First-principles data

Formula & Case & Theory & Remark & Result \\
\hline
β-Si3N4(0001) surface with NH2 and NH densities of 6.0 and 6.0 per nm², after 0.7 HF per nm² were adsorbed & simulation cell with a 1.50 nm² cross-section parallel to the surface & r²SCAN+rVV10 & from a provisional projection & initial mean ICOHP of intact Si–N backbonds, surface Si later bonded to 1 added F -8.21 eV; final-state average ICOHP of the unbroken back bonds to N of surface Si atoms having 1 added F neighbors -8.56 eV \\
previously adsorbate-free (10-10) face of GaN loaded with 4.1 HBr per square nanometer & simulation cell with a 0.99 nm² cross-section parallel to the surface & r²SCAN+rVV10 & from a provisional projection & initial mean ICOHP of intact Ga–N backbonds, surface Ga later bonded to 1 added Br -6.69 eV; final-state average ICOHP of the unbroken back bonds to N of surface Ga atoms having 1 added Br neighbors -5.50 eV \\
AlN(0001) with 75% of the surface Al atoms terminated by OH and 25% by H2O, after replacement of 9.0 OH/nm² with Br & simulation cell with a 1.00 nm² cross-section parallel to the surface & r²SCAN+rVV10 & a rebuilt layer, which a real surface needn't reach; from a provisional projection; the polar slab has an unscreened field; the starting surface has a lower form & initial mean ICOHP of intact Al–N backbonds, surface Al later bonded to 1 added Br -5.60 eV; final-state average ICOHP of the unbroken back bonds to N of surface Al atoms having 1 added Br neighbors -5.48 eV \\